- monoclinic ordered Sn₀.₅Ge₀.₅Se₀.₅S₀.₅ in Pc: HSE (remark: doubtful: it includes the strain energy of another functional's geometry) excess enthalpy over a mechanical mixture of P21/c SnGeS₂ and P21/c SnGeSe₂ 5.568 meV/atom